Computed values

r²SCAN+rVV10 with HSE06 band edges gives Cs on the Pr site (CsPr) in Cs3Pr2PmS6 in C2/m, no. 12 (at the chemical potential limit most favorable to the defect) (remark: further charges may be stable) a defect formation energy ΔHD,q (q = -1, EF = EV) of 3.67 eV and a defect formation energy ΔHD,q (q = -2, EF = EV) of 4.77 eV.
r²SCAN with HSE06 band edges predicts that O-site F (FO) in AlGeO3 in P-31m, no. 162 (at the chemical potential limit most favorable to the defect) (remark: further charges may be stable) has a defect formation energy ΔHD,q (q = +1, EF = EV) of -1.08 eV, a defect formation energy ΔHD,q (q = 0, EF = EV) of 2.23 eV and a defect formation energy ΔHD,q (q = -1, EF = EV) of 5.52 eV.
r²SCAN with HSE06 band edges gives the La vacancy (VLa) in LaGaOS2 in Pbcm, no. 57 (at the chemical potential limit most favorable to the defect) (remark: further charges may be stable) a defect formation energy ΔHD,q (q = +3, EF = EV) of 0.10 eV, a defect formation energy ΔHD,q (q = +1, EF = EV) of 1.15 eV, a defect formation energy ΔHD,q (q = -1, EF = EV) of 2.68 eV and a defect formation energy ΔHD,q (q = -3, EF = EV) of 4.88 eV.
r²SCAN with HSE06 band edges predicts that the Se vacancy (VSe) in Cu2MgSiSe4 in Pmn21, no. 31 (2a site, fractional coordinates 0, 0.35, 0.89, growth limit where the defect forms most readily) (remark: further charges may be stable) has a defect formation energy ΔHD,q (q = 0, EF = EV) of 2.29 eV.